{"formula": "AlCuMg14", "sg": "P-6m2", "xc": "r²SCAN", "formation energy [eV atom⁻¹]": 0.03}
{"formula": "Cs3IrF7", "sg": "P4/mbm", "xc": "HSE", "calculated minimum vertical gap between the valence and conduction bands [eV]": 2.14}
{"formula": "AgGe2O6As", "sg": "C2/c", "xc": "r²SCAN", "electric field gradient Vzz at Ag [×10²¹ V/m²]": 5.93, "silver electric field gradient (EFG) asymmetry parameter": 0.25, "electric field gradient Vzz at Ge [×10²¹ V/m²]": -7.19, "germanium electric field gradient (EFG) asymmetry parameter": 0.42, "magnitude of CQ(Ge) [MHz]": 34.1, "position of the highest-frequency peak in the germanium NQR spectrum [MHz]": 5.60}
{"formula": "Ga4GeSb2Se", "sg": "I-42m", "xc": "HSE", "calculated minimum vertical gap between the valence and conduction bands [eV]": 0.72, "bandgap calculated with spin–orbit coupling (SOC) [eV]": 0.52, "calculated direct band gap with SOC [eV]": 0.52}
{"formula": "MgZr9In2", "sg": "P4/mmm", "xc": "r²SCAN", "unscreened intraband plasma energy [eV]": 3.02, "lowest plasmon frequency [eV]": 15.71, "plasmonic quality factor −ε1/ε2 at 633 nm": 0.24, "solar-weighted absorptance of an optically thick sample [%]": 38, "visible light transmission (VLT) through a 10 nm film [%]": 24, "spectral extent of optical hyperbolicity [eV]": 0.00}
{"formula": "Be12Nb", "sg": "I4/mmm", "xc": "r²SCAN", "Im ε_inter at ħω = 3 eV": 14, "Im ε_inter at ħω = 5 eV": 12}
{"formula": "Sc2RhGeSi", "sg": "C2/m", "xc": "r²SCAN", "unscreened intraband plasma energy [eV]": 2.60, "unscreened plasma energy (minimum over polarisation directions) [eV]": 2.13, "lowest plasmon frequency [eV]": 17.16, "solar-weighted absorptance of an optically thick sample [%]": 50, "visible light transmission (VLT) through a 10 nm film [%]": 27, "spectral extent of optical hyperbolicity [eV]": 0.00}
{"formula": "Co9Hf2Sc", "sg": "R-3m", "xc": "r²SCAN", "average QTAIM charge of Sc [e]": 1.60, "average QTAIM charge of Hf [e]": 1.47, "average QTAIM charge of Co [e]": -0.50}